Calculated properties

Crystal	Space group	System	lab value	Functional	Remark	Result
MnW5Si2	P-4m2	-	-	HSE	-	V/N 14.1 Å^3/atom
Mg5ZnSSe2Te3	#6	-	-	r²SCAN	-	mass per unit volume 3.712 g/cm3; mean nearest-neighbour (NN) spacing 2.563 Å; a 7.475 Å; b-axis length 4.317 Å; unit-cell parameter c 10.54 Å; β (conventional cell) 90.85 °
VSn	#191	-	-	GGA-PBEsol	-	formation energy from the elements -0.09 eV/atom
Hg2ZnSeTe2	Imm2	-2.4% uniaxial strain along [100]	-	r²SCAN	-	a 4.308 Å; b-axis length 4.451 Å; unit-cell parameter c 19.20 Å; mass per unit volume 7.221 g/cm3; mean nearest-neighbour (NN) spacing 2.666 Å; d_min(Se–first shell) 2.512 Å
VWCuPt	#47	-	-	HSE12s	-	lowest optical-branch frequency at the BZ center (negative for an imaginary mode) 105.5 cm⁻¹
Ba3O2Te	#164	-	-	HSE	-	mass per unit volume 5.846 g/cm3; mean nearest-neighbour (NN) spacing 2.933 Å; a 4.197 Å; unit-cell parameter c 10.64 Å; mean distance d_avg of the 6 nearest atoms from the Te site 3.355 Å
Mg2Si (dimagnesium silicide)	#225	+2% biaxial strain in the (110) plane	unstrained Mg2Si (antifluorite, Fm-3m): electron mobility 400 cm²/(V s), hole mobility 70 cm²/(V s) (298 K)	PBEsol on HSE06 bands with spin–orbit coupling	-	spherically averaged electron mobility μn (300 K) 424.6 cm²/(V s); directionally averaged electron mobility in the plane of the applied strain at T = 300 K 513.1 cm²/(V s); out-of-plane electron mobility at 300 K under in-plane strain 247.7 cm²/(V s); one-third of the trace of the hole mobility tensor at 300 K 269.1 cm²/(V s); mean μp within the strained plane at T = 300 K 123.9 cm²/(V s); out-of-plane hole mobility at 300 K (normal to the strain plane) 559.4 cm²/(V s)
BaMg2H6	P4/mmm	-	-	PET-OMAD-S (machine-learned potential)	-	single-crystal elastic constant C44 14.14 GPa; Poisson's ratio (Hill) 0.275; speed of sound (longitudinal, polycrystalline) 5.199 km s⁻¹; vt (polycrystal) 2.898 km s⁻¹; Debye temperature derived from elastic moduli 402.8 K
SrLuAgSe3	#63	-	-	GGA-PBEsol	-	formation energy from the elements -1.47 eV/atom
CdGa	#187	-	-	WC	-	c-axis resistivity scaling figure of merit (ρ0λ) 9.148 10⁻¹⁶ Ω m²
Mo2IrRh	#65	-	-	PET-OMat-S (machine-learned potential)	-	lowest optical-branch frequency at the BZ center (negative for an imaginary mode) 103.7 cm⁻¹
CaZrZnGa	#216	-	-	r2SCAN+SOC	-	density of states N(E) averaged over approximately EF ± 0.2 eV 0.746 states/eV per atom
Ge2SnTe2S2	Cm	-	-	r²SCAN	-	density of states N(E) averaged over approximately EF ± 0.4 eV 0.311 states/eV per atom; polycrystalline shear modulus in the Voigt-Reuss-Hill approximation 10.41 GPa; polycrystalline Young's modulus (Hill) 27.86 GPa; highest Γ-point phonon frequency of the simulation cell 267.9 cm⁻¹; Poisson's ratio (Hill) 0.338; speed of sound (longitudinal, polycrystalline) 2.858 km s⁻¹
NdInO	#129	-	-	HSE	-	density of states N(E) averaged over approximately EF ± 0.4 eV 0.335 states/eV per atom; spin polarization near the Fermi level -0.22 %; largest single-site spin moment (m_max) 2.872 μB
Co3Si	#194	+2% biaxial strain in the (10-10) plane	-	r²SCAN	-	lowest optical-branch frequency at the BZ center (negative for an imaginary mode) 33.97 cm⁻¹
K2SnCl2I4	C2/m	-	-	evGW@r2SCAN	-	calculated electronic band gap 3.15 eV
SnSe (tin(II) selenide)	#186	-	SnSe (orthorhombic, Pnma): smallest direct gap 1.2 eV (300 K)	HSE12	-	calculated direct band gap 0.407 eV
Zr7Mo	#123	-	-	PET-OMat-S (machine-learned potential)	-	formation energy from the elements 0.09 eV/atom
SnHgS2	R3m	-	-	PET-MAD-S 1.6 (machine-learned potential)	-	V/N 26.6 Å^3/atom
Zn2Ge2PAs3	#5	-	-	mBJ	doubtful	average electron effective mass 0.11 mₑ
HfTiSe2Te2	#6	+0.5% biaxial strain in the (100) plane	-	r2SCAN+rVV10	-	V/N 26.6 Å^3/atom
Zn4SeS2Te	#8	+1.2% uniaxial strain along [100]	-	HSE	-	maximum first-shell bond length around selenium 2.531 Å; mean lateral strain ε_lat -0.357 %
K3Na2AgTe3	#38	-	-	BEEF-vdW	doubtful: the cell and its end members may not have kept one structure	ΔH_mix relative to KNaTe (P-62m) and KAgTe (P-62m) 1.202 meV/atom
Zn8SeTe7	P3m1	-3% biaxial strain in the (10-10) plane	-	PET-OMAD-S (machine-learned potential)	-	V/N 26.4 Å^3/atom